Simulation summary

formula	symmetry	case	functional	remark	formation energy [eV per atom]	lab value
rhombohedral triiron carbide (Fe₃C)	#167	-	r²SCAN	doubtful: it includes the strain energy of another functional's geometry	0.16	Fe3C (Pnma): formation enthalpy 25.1 kJ/mol (298 K)
PtSn4	Ccce	-	SevenNet-l3i5 (machine-learned potential)	-	-0.29	-
SnGeSb₄Te₆Se₂	-	sheet	PET-OMAD-S (machine-learned potential)	-	-0.14	-
TiSi2-type titanium digermanide	-	-	rev-vdW-DF2	doubtful: it includes the strain energy of another functional's geometry	-0.46	-
rhombohedral Al₈C₄S₃O	#160	-	MACE-MPA-0 (machine-learned potential)	-	-0.72	-
monoclinic ordered Hf₀.₅Zr₀.₅Se₂	#12	sheet, 1L	r2SCAN+rVV10	doubtful: it includes the strain energy of another functional's geometry	-1.49	-
rhombohedral PbZnSe₂	#160	-	PBE+D3(BJ)	-	-0.37	-
corundum-type Ti2O3	R-3c	-	MACE-MPA-0 (machine-learned potential)	-	-3.03	formation enthalpy -1521 kJ/mol (trigonal, 298 K)
Se2S7	P1	-	PET-OMAD-S+D3(BJ) (machine-learned potential)	-	-0.10	-
monoclinic Ga₅AlPN₂As₃	#6	-	GGA-PBE	doubtful: it includes the strain energy of another functional's geometry	-0.16	-
vacancy-ordered double perovskite rubidium hexachlorotellurate(IV)	-	-	LDA	doubtful: it includes the strain energy of another functional's geometry	-1.57	formation enthalpy -1237 kJ/mol (single crystal, 298 K)
tetragonal ordered Sn₀.₅Ge₀.₂₅Si₀.₂₅	#115	-	PET-MAD-S 1.6 (machine-learned potential)	-	0.09	-